Computed values

1. Ti$_5$CuAl$_4$ (101) surface (P4/mmm, No. 123), film 5.5 angstroms in thickness: DFT-LDA density of states within about 0.2 eV of the Fermi level 1.397 states/eV per atom
2. RhPt$_3$ (100) surface (I4/mmm, No. 139), film 3.9 angstroms in thickness: DFT (r2SCAN) (remark: doubtful) density of states within about 0.2 eV of the Fermi level 1.292 states/eV per atom
3. Y2Rh2Zn (Immm), (010) surface, 11.6 Å film: hybrid DFT (HSE06) density of states within about 0.2 eV of the Fermi level 0.377 states/eV per atom
4. Ba$_3$Zn$_4$Ge$_2$ (110) surface (C2/m, No. 12), film 8.2 angstroms in thickness: HISS density of states within about 0.2 eV of the Fermi level 0.466 states/eV per atom
5. Y$_2$IrGa$_3$ (10$\bar{1}$0) surface (P6$_3$/mmc, No. 194), film 14.1 angstroms in thickness: DFT (PBEsol) density of states within about 0.2 eV of the Fermi level 0.448 states/eV per atom
6. TiNi5Cu2 (I4/mmm), (100) surface, 9.0 Å film: v2-sregTM density of states within about 0.2 eV of the Fermi level 0.797 states/eV per atom
7. Zr$_5$Fe$_4$Rh (P4/mmm, No. 123): hybrid DFT (HSE06) density of states within about 0.2 eV of the Fermi level 0.486 states/eV per atom, spin polarisation near the Fermi level -9.85 %, largest spin moment on one atom 2.404 μB
8. VCo$_3$Ga$_2$ (101) surface (P4/mmm, No. 123), film 10.4 angstroms in thickness: hybrid DFT (HSE06) density of states within about 0.2 eV of the Fermi level 0.295 states/eV per atom
9. Hf2AsP (R3m), (11-20) surface, 9.1 Å film: mBEEF density of states within about 0.2 eV of the Fermi level 0.413 states/eV per atom
10. WCrB (100) surface (Immm, No. 71), film 6.1 angstroms in thickness: DFT (PBEsol) density of states within about 0.2 eV of the Fermi level 0.862 states/eV per atom
11. Ag$_2$CuAl$_4$ (110) surface (Imm2, No. 44), film 11.3 angstroms in thickness: DFT (r2SCAN) density of states within about 0.2 eV of the Fermi level 0.300 states/eV per atom
12. RhAg$_3$Zn$_4$ (110) surface (P4/mmm, No. 123), film 8.6 angstroms in thickness: r²SCAN+D3(BJ)-ATM (remark: doubtful) density of states within about 0.2 eV of the Fermi level 0.408 states/eV per atom
13. AuAg (001) surface (Pmma, No. 51), film 20.0 angstroms in thickness: DFT-LDA density of states within about 0.2 eV of the Fermi level 0.290 states/eV per atom
14. Ti$_5$Ru$_4$Rh (110) surface (P4/mmm, No. 123), film 4.3 angstroms in thickness: optB88-vdW density of states within about 0.2 eV of the Fermi level 0.655 states/eV per atom
15. CoNi$_5$Cu$_4$ (110) surface (P4/mmm, No. 123), film 7.0 angstroms in thickness: DFT (PBEsol) density of states within about 0.2 eV of the Fermi level 1.312 states/eV per atom, spin polarisation near the Fermi level -58.68 %, largest spin moment on one atom 1.927 μB
16. Ru$_2$PtNiAl$_4$ (11$\bar{2}$0) surface (R$\bar{3}$m, No. 166), film 6.3 angstroms in thickness: DFT (r2SCAN) density of states within about 0.2 eV of the Fermi level 0.520 states/eV per atom
17. SrPdIn (P-62m): DFT (PBEsol) (remark: doubtful) density of states within about 0.2 eV of the Fermi level 0.534 states/eV per atom
18. TiMo$_3$Ga$_2$C$_2$ (11$\bar{2}$0) surface (P3m1, No. 156), film 6.1 angstroms in thickness: hybrid DFT (HSE06) density of states within about 0.2 eV of the Fermi level 0.420 states/eV per atom
19. V$_3$WRu$_2$ (010) surface (Cmmm, No. 65), film 6.4 angstroms in thickness: DFT-LDA density of states within about 0.2 eV of the Fermi level 1.219 states/eV per atom
20. Sc3CoCu2 (Cmmm): DFT (PBEsol) density of states within about 0.2 eV of the Fermi level 0.689 states/eV per atom, spin polarisation near the Fermi level 1.75 %, largest spin moment on one atom 0.279 μB
21. PdNiSn$_2$ (P$\bar{3}$m1, No. 164): BEEF-vdW density of states within about 0.2 eV of the Fermi level 0.515 states/eV per atom, mean Fermi velocity 7.257 10⁵ m/s
22. WPd$_4$, (001) slab, about 8 Å thick, with nickel in place of the outermost palladium: DFT-LDA density of states within about 0.2 eV of the Fermi level 1.039 states/eV per atom
23. La$_2$RuPd (110) surface (Fm$\bar{3}$m, No. 225), film 12.6 angstroms in thickness: DFT (PBEsol) density of states within about 0.2 eV of the Fermi level 0.767 states/eV per atom
24. ZrNi$_2$Sn (10$\bar{1}$0) surface (P6$_3$/mmc, No. 194), film 11.0 angstroms in thickness: HISS density of states within about 0.2 eV of the Fermi level 0.427 states/eV per atom
25. Heusler Rh2CuSn (Fm-3m): DFT (r2SCAN) density of states within about 0.2 eV of the Fermi level 0.376 states/eV per atom, mean Fermi velocity 5.396 10⁵ m/s
26. SrLaSi$_4$ (I$\bar{4}$m2, No. 119): MS-PBEl density of states within about 0.2 eV of the Fermi level 0.299 states/eV per atom
27. Ga$_2$Sn$_2$Bi (100) surface (I4/mmm, No. 139), film 7.7 angstroms in thickness: TM (remark: doubtful) density of states within about 0.2 eV of the Fermi level 0.377 states/eV per atom
28. BaMg2Au (R3m), (11-20) surface, 4.8 Å film: HISS density of states within about 0.2 eV of the Fermi level 0.555 states/eV per atom
29. ordered Ba$_{0.5}$Sr$_{0.5}$ (311) surface (Fd$\bar{3}$m, No. 227), film 11.5 angstroms in thickness: MS1 density of states within about 0.2 eV of the Fermi level 1.574 states/eV per atom
30. TiBi4 (C2/c), (001) surface, 9.0 Å film: r²SCAN+SOC density of states within about 0.2 eV of the Fermi level 0.621 states/eV per atom
31. BaSbAs (P21/m), (010) surface, 8.5 Å film: hybrid DFT (HSE06) (remark: doubtful) density of states within about 0.2 eV of the Fermi level 0.313 states/eV per atom
32. LaSb (110) surface (P4/mmm, No. 123), film 14.6 angstroms in thickness: r²SCAN+rVV10 (remark: doubtful) density of states within about 0.2 eV of the Fermi level 0.400 states/eV per atom